At the PBEsol ΔSCF on r²SCAN geometries level, interstitial H next to interstitial H in rutile TiO2 (P42/mnm) (charge +2, atom: Ti with 6 O at 1.83 to 2.15 Å, 2.4 Å from the defect) (remark: such values missed their lab check, which had only other elements) shows a binding-energy shift of the Ti 2p photoemission peak from its position in the defect-free material of -0.11 eV.
According to PBEsol ΔSCF on r²SCAN geometries, a Ti atom (bonded to 3 O at 1.99 to 2.10 Å and 3 N at 2.10 to 2.21 Å; 4.0 Å from the defect's centre; 0.4 Å outside the electrode's outer plane) at Al on N's site (in the electrode's outer plane) in a stack of TiN(001)/monoclinic HfO2(010)/TiN(001) capacitor with excess oxygen (7.5 atoms/nm²) (remark: atoms' shifts narrowly missed their lab check; one small model of the interface; includes a wider rearrangement of the stack; atoms move off their sites) has an EB(Ti 2p, with defect) − EB(Ti 2p, same atom without defect) of 0.14 eV, an initial-state contribution to the Ti 2p core-level shift relative to the same atom without the defect of 0.29 eV and a contribution of final-state screening to the titanium 2p XPS shift compared with the same atom without the defect of -0.15 eV.
According to PBEsol ΔSCF on r²SCAN geometries, a Ti atom (bonded to 1 O at 2.05 Å and 5 N at 2.08 to 2.15 Å; bonded to the added O; 4.2 Å into the electrode from the electrode's outer plane) at interstitial O (2.4 Å into the electrode from the electrode's outer plane) in a stack of monoclinic ZrO2(010) between TiN(001) electrodes with 5.5 more O per nm² (remark: atoms' shifts narrowly missed their lab check; one small model of the interface; includes a wider rearrangement of the stack; atoms move off their sites) has an EB(Ti 2p, with defect) − EB(Ti 2p, same atom without defect) of 0.09 eV, an initial-state contribution to the Ti 2p core-level shift relative to the same atom without the defect of 0.11 eV and a contribution of final-state screening to the titanium 2p XPS shift compared with the same atom without the defect of -0.02 eV.